Formula & System & Theory & Remark & log10(k_f/s⁻¹) at 200 °C & log10(k_f/s⁻¹) at 300 °C & log10(k_f/s⁻¹) at 400 °C & lg(k_rev/s⁻¹) at 300 °C, site-normalised, unit coverages \\
\hline
bond-breaking step HCOOH* → HCOO* + hydrogen adatom on molybdenum (110) with a preadsorbed CH2CHCHCH2 density of 1.8 nm⁻² & A = 1.12 nm² & harmonic transition-state theory on rev-vdW-DF2 & this method missed its lab check on clean surfaces' barriers; the layer has a lower arrangement that the search missed & 9.2 & 9.9 & 10.4 & -3.6 \\